Within DFT (r2SCAN), GaMn4MgC2 (P-6m2, No. 187) is found to have an electrons per atom (filled shells, C 2p) of 3.4 and a band centre from the Fermi level (filled shells, C 2p) of -5.30 eV.